{"formula": "AgBS2", "sg": "No. 122", "xc": "r2SCAN meta-GGA", "enthalpy of formation [eV/atom]": -0.33}
{"formula": "Li3Zn4GaAl2Si10S10", "sg": "No. 8", "xc": "r2SCAN+rVV10", "enthalpy of formation [eV/atom]": -0.79}
{"formula": "Lu6Ta3C8", "sg": "No. 162", "xc": "r2SCAN meta-GGA", "enthalpy of formation [eV/atom]": -0.61}
{"formula": "CsBa3Mg7Al9N16", "sg": "No. 1", "xc": "r2SCAN meta-GGA", "enthalpy of formation [eV/atom]": -1.19}
{"formula": "CsTbTeCl2", "sg": "P4/mbm", "xc": "r2SCAN+rVV10", "enthalpy of formation [eV/atom]": -2.20}
{"formula": "Ba4AgTa3O12", "sg": "No. 148", "xc": "r2SCAN meta-GGA", "enthalpy of formation [eV/atom]": -3.05}
{"formula": "MgCoGa2", "sg": "No. 14", "xc": "r2SCAN meta-GGA", "enthalpy of formation [eV/atom]": -0.22}
{"formula": "Be4Se3S", "sg": "No. 121", "xc": "HSE06 hybrid DFT", "enthalpy of formation [eV/atom]": -0.99}
{"formula": "Mg3NiO4", "sg": "No. 59", "xc": "r2SCAN+U", "enthalpy of formation [eV/atom]": -2.34}
{"formula": "behierite (TaBO4)", "xc": "r2SCAN meta-GGA", "enthalpy of formation [eV/atom]": -2.93}
{"formula": "Ca3Al2Hf2SiO12", "sg": "No. 142", "xc": "HSE06 hybrid DFT", "enthalpy of formation [eV/atom]": -3.33}
{"formula": "CaUZr22O24N16", "sg": "No. 6", "xc": "r2SCANh", "enthalpy of formation [eV/atom]": -2.90}
{"formula": "GaSi3Se", "sg": "No. 160", "xc": "HSE06+D3", "enthalpy of formation [eV/atom]": -0.27}
{"formula": "MnTiO4", "sg": "No. 18", "xc": "r2SCAN+U", "enthalpy of formation [eV/atom]": -2.53}
{"formula": "CeFeGe2", "sg": "No. 71", "xc": "r2SCAN meta-GGA", "enthalpy of formation [eV/atom]": -0.45}
{"formula": "Fe2Pd2PtAl", "sg": "P2/m", "xc": "r2SCAN meta-GGA", "enthalpy of formation [eV/atom]": -0.45}